Computed values

Al–(Me-amd) bond cleavage in Al(Me-amd)I2* on Al-terminated NiAl(100), giving AlI2* + Me-amd*, Me-amd: N,N'-dimethylacetamidinate | harmonic transition-state theory on RPBE//rev-vdW-DF2 (remark: an adsorbate has partly split; the surface itself rearranges; only an estimate, as no saddle converged; further bonds break past the saddle) | log10(k_rev/s⁻¹) at 300 °C, per site at unit coverages: 1.3
amorphous InGaZnO4 (a-InGaZnO4), O atom (neighbours Ga at 1.83 Å (which has 3 O), Ga at 1.92 Å (5 O), In at 2.17 Å (5 O); 2.92 Å from the defect) at an O vacancy holding one H (charge 0; as H on metal; the missing O was bonded to 1 Ga and 3 Zn; nearest metals Zn at 1.7 Å, Zn at 1.9 Å, Ga at 2.1 Å, Zn at 2.2 Å and In at 3.4 Å) | LAK on r²SCAN geometries (remark: a learned potential made the glass; it may ionize in a larger cell; this form is never the stable one in HSE06) | integrated s spin density within the atom's PAW sphere: 0.004 electrons | p-projected spin density integrated over the atomic PAW sphere: 0.031 electrons
otherwise clean AlAs(110), reaction SiH3* → SiH2* + H* (decomposition of an adsorbed fragment; the group's H moves to a surface Al atom that is two bonds from its site, and its Si atom bonds to a surface As atom that is three or more bonds from its site) at two bonded surface atoms (Al-SiH3 and As-H), 1.36 nm² cell | r²SCAN+rVV10 | outward dipole moment of the cell at the transition state relative to the unreacted surface: 0.18 e Å | product-state change in the outward cell dipole, referenced to the surface before the step: 0.16 e Å
amorphous La2Hf2O7, reaction La-O + HF → La-F + H-O of one molecule with one La-O bond, at one 2.55 Å bond picked as typical, with the attacked La bonded to 8 O, and the leaving O to 1 Hf and 3 La at angles of 90°, 102° and 103° to the bond, in the product | r²SCAN+rVV10 (remark: a learned potential made the glass; other bonds change too; the molecule falls apart with no barrier; the attacked bond doesn't fully break) | leaving-group distance d(La–O_lg) at the attacked La: 2.86 Å | d(La–F) between the attacked atom and the F from the molecule: 2.94 Å | F(molecule)–H(transferred) distance: 1.34 Å | O···H distance (leaving atom to transferred atom): 1.01 Å